Computed values

the rearrangement of Hf(NH₃)I₂* into Hf(NH₂)(HI)I* on the Hf/N termination of HfN(100) was studied in r2SCAN+rVV10//rev-vdW-DF2 (remark: the same calculation in rev-vdW-DF2 missed its lab check; only an estimate, as no saddle converged), where its reaction barrier measured from the adsorbed reactant equals 1.67 eV. In diffusion along the Σ11 (113)[11̄0] symmetric tilt grain boundary in fcc Ir was studied in r2SCAN (remark: this method missed its lab check), where its In_Ir–V_Ir pair migration barrier along [11̄0] equals 2.13 eV and its In_Ir–V_Ir pair migration barrier along [332̄] equals 3.05 eV.